Simulation summary

DFT (LDA) run on monoclinic Ga₄Al₃N₃P₄ (Cm, No. 8), neutral N vacancy defect (Vac_{N}) (next to 1 Al and 3 Ga), 42-atom cell (remark: doubtful) finished: total spin magnetic moment of the cell = 0.001 μB, maximum atom-resolved spin moment = 0.000 μB
DFT-PBEsol run on monoclinic La₂NiGeO₆ (C2/m, No. 12), Si dopant on a Ge site (Si_{Ge}), 1 in 4 (remark: not the ground state) finished: total spin magnetic moment of the cell = 8 μB, maximum atom-resolved spin moment = 1.554 μB
DFT-PBEsol run on Y2WO6 (P42/mnm), Ca substituting for Y, 1 in 8 (remark: doubtful) finished: total spin magnetic moment of the cell = 0.142 μB, maximum atom-resolved spin moment = 0.015 μB
AM05 run on monoclinic Y₄Sc₃InN₈ (P2/m, No. 10), neutral Sc vacancy defect (Vac_{Sc}) (site 1 of 2), 32-atom cell (remark: doubtful: the moment doesn't fit the electron count, so bands are partly filled on this k-mesh) finished: total spin magnetic moment of the cell = 2.162 μB, maximum atom-resolved spin moment = 0.199 μB
DFT-r2SCAN run on cubic barium stannate (Pm3̄m, No. 221), Ca dopant on a Sn site (Ca_{Sn}), 1 in 8 (remark: doubtful) finished: total spin magnetic moment of the cell = 2 μB
DFT-PBEsol run on rhombohedral silver nitrate (R3̄c, No. 167), neutral N vacancy defect (Vac_{N}), 30-atom cell finished: total spin magnetic moment of the cell = 1 μB, maximum atom-resolved spin moment = 0.228 μB
DFT-PBEsol run on hexagonal Y₃NiAlS₇ (P6₃, No. 173), As dopant on a S site (As_{S}) (site 3 of 3), 1 in 14 finished: total spin magnetic moment of the cell = 2.945 μB, maximum atom-resolved spin moment = 0.900 μB
DFT-r2SCAN run on triclinic ZnIn₂SSe₃ (P1, No. 1), Sb dopant on a Se site (Sb_{Se}) (site 2 of 3), 1 in 15 finished: total spin magnetic moment of the cell = 1 μB, maximum atom-resolved spin moment = 0.345 μB
r2SCAN+rVV10 run on monoclinic NaFeGe₂O₆ (C2/c, No. 15), neutral Fe vacancy defect (Vac_{Fe}), 40-atom cell (remark: not the ground state) finished: total spin magnetic moment of the cell = 12 μB, maximum atom-resolved spin moment = 3.886 μB
DFT (LDA) run on monoclinic ScInCrF₆ (C2, No. 5), neutral F vacancy defect (Vac_{F}) (site 3 of 3), 27-atom cell finished: total spin magnetic moment of the cell = 13 μB, maximum atom-resolved spin moment = 4.559 μB
r2SCAN+rVV10 run on sanmartinite (zinc tungstate), Fe dopant on a W site (Fe_{W}), 1 in 4 finished: total spin magnetic moment of the cell = 2.016 μB, maximum atom-resolved spin moment = 1.962 μB
DFT-PBEsol run on orthorhombic sodium bifluoride (Pnnm, No. 58), Hg dopant on a Na site (Hg_{Na}), 1 in 8 finished: total spin magnetic moment of the cell = 1 μB, maximum atom-resolved spin moment = 0.290 μB
DFT-PBEsol run on triclinic CaGe₂O₅ (P1̄, No. 2), Nb dopant on a Ca site (Nb_{Ca}), 25% Nb (remark: doubtful: the moment doesn't fit the electron count, so bands are partly filled on this k-mesh) finished: total spin magnetic moment of the cell = 1.994 μB, maximum atom-resolved spin moment = 1.059 μB
mBEEF run on tetragonal KLi₂F₃ (I4/mmm, No. 139), neutral F vacancy defect (Vac_{F}) (4-fold site), 54-atom cell finished: total spin magnetic moment of the cell = 1 μB, maximum atom-resolved spin moment = 0.016 μB
SCAN+rVV10 run on hexagonal CrNi₇ (P6̄m2, No. 187), Ag dopant on a Ni site (Ag_{Ni}) (site 1 of 3), 1 in 21 (remark: doubtful) finished: total spin magnetic moment of the cell = 21.01 μB
r2SCAN+rVV10 run on monoclinic Y₂MnNiO₆ (C2/m, No. 12), neutral H at an interstitial site (Hᵢ), 40-atom cell finished: total spin magnetic moment of the cell = 21 μB, maximum atom-resolved spin moment = 2.743 μB